formula; space group; case; functional; remark; electron effective mass m* [m0]; measured
ordered Sr0.5Ca0.5TiO3; I-42m; -1.5% biaxial strain in the (001) plane; PBE; doubtful; 0.86; -
GeSi2O6; C222; at 4 GPa; PW91; -; 0.56; -
ordered Cd0.5Zn0.5SnO3; R3; -2.4% biaxial strain in the (0001) plane, other dimensions held; PBE; -; 0.19; -
ordered Ge0.75Si0.25O2; P2/m; +2% biaxial strain in the (100) plane, other dimensions held; LDA; -; 0.25; -
Ge2Sc2S5; P-3m1; -; LDA; -; 0.36; -
BiBr; C2/m; -; r2SCAN+D3(BJ); -; 0.22; -
SnHfSr2O6; P4/m; +0.8% uniaxial strain along [100]; PBE; doubtful; 0.38; -
marcasite-type OsP2; Pnnm; -; WC; -; 0.75; -
Ga2H3P3O9; P63/m; -; PBE; -; 0.78; -
In2GaP2As; Imm2; -; PBEsol; -; 0.04; -
Al3YLa2O9; P-3m1; +1.6% uniaxial strain along [11-20], other dimensions held; AM05; -; 0.52; -
Al2InScO6; R3; -; PBE; -; 0.42; -
VAgK2Te4; Fddd; -; PBEsol; -; 1.19; -
In4AlP5; Imm2; at 8 GPa; PBEsol; doubtful; 0.36; -
Be3BaO4; P-62c; -; PBE; -; 0.48; -
TiSiO4; I41md; -; PBEsol; -; 1.88; -
RbSbF6; R-3; +1.2% biaxial strain in the (10-10) plane; PBEsol; -; 0.86; -
ordered Ga0.125Al0.875P; Pm; -1% uniaxial strain along [010]; LDA; -; 0.32; -
8H-ZnS; P63mc; +2% biaxial strain in the (0001) plane; PBEsol; -; 0.16; unstrained ZnS (phase not stated): electron mass = 0.27 m_e
ordered Sc0.6Ga0.4N; C2/m; -2.25% biaxial strain in the (100) plane, other dimensions held; PBEsol; -; 0.35; -
ordered LaGa0.5Al0.5O3; P4/mmm; at 2.5 GPa; PBEsol; -; 0.52; -
Na4SrSe2F2; P4/mmm; -; PBE+D4; -; 0.42; -
2H-SiC; P63mc; +1.2% biaxial strain in the (10-10) plane; GFN1-xTB (tight binding); -; 0.56; unstrained SiC (phase not stated): electron mass = 0.6 m_e
Pb4Ti2Sb2O13; Imm2; +0.75% biaxial strain in the (100) plane; PBE; -; 0.32; -
zinc-blende AlP; F-43m; +3.6% uniaxial strain along [110], other dimensions held; r2SCAN; doubtful: the result may have an error that comes from the set-up or the analysis; 0.34; -
GeSi2; I-4m2; -1% uniaxial strain along [001]; PBE; -; 0.28; -
InGa4YN6; Cm; -; r2SCAN; -; 0.17; -
BiTiBaNaO6; F-43m; -; AM05; -; 0.35; -
Al3AsSb2; P-4m2; +2.25% uniaxial strain along [001], other dimensions held; PBE; -; 0.09; -
ordered Mo0.25W0.75S2; Imm2; -3% biaxial strain in the (010) plane; GFN1-xTB (tight binding); doubtful; 0.90; -
SnHfZn2O6; R3; +1.5% shear strain between [0001] and [11-20]; AM05; -; 0.28; -
PbCdO2; P4mm; at 1.5 GPa; PBE; doubtful; 0.63; -